| Formula | Symmetry | Method | E_f [eV per atom] |
|---|---|---|---|
| Zn4HgSeTe4 | Cm, #8 | HSE | -0.58 |
| NbLi3O4 | C2/m, #12 | DFT-LDA | -2.68 |
| GaSiO3 | P-31m, #162 | GGA-PBEsol | -2.39 |
| Pb2CaBr2Cl4 | Cm, #8 | rVV10 | -1.71 |
| Hg4BeSTe4 | Imm2, #44 | PET-OMat-S (machine-learned potential) | -0.16 |
| AlAgTi | P6_3/mmc, #194 | MACE-MPA-0 (machine-learned potential) | -0.16 |
| Ti2Ge | I4/mcm, #140 | DFT-LDA | -0.64 |
| In6N3PAs2 | P31m, #157 | PET-MAD-S 1.6 (machine-learned potential) | -0.03 |